We ran r2SCAN+rVV10 on rescaled rev-vdW-DF2 geometries on F at a subsurface interstitial site of the Ni/Si-terminated NiSi(111) surface (axes b < a < c, the most weakly bound atom of an adsorbed layer of 5.2 F atoms/nm² (4 per cell), with the others left on the surface, most stable site 2.15 to 4.3 Å deep) (remark: the same calculation in rev-vdW-DF2 missed its lab check on pure metals) and found that its energy referenced to fluorine adsorbed on the surface is 3.68 eV.
We ran PBEsol ΔSCF on r2SCAN+rVV10 geometries on a C atom (in C7H10Pt; bonded to H, 2 C and Pt) of reacted Pt(MeCp)Me3 (split into C7H10Pt (on Co) and 2 × CH3 (on Co)) on bare Co(0001) (coverage 1.19 per nm²) (remark: its lab check passed, but had no case like this; other products may be lower) and found that its E_B(C 1s) (E_F = 0, calibrated to one experimental line) is 284.30 eV.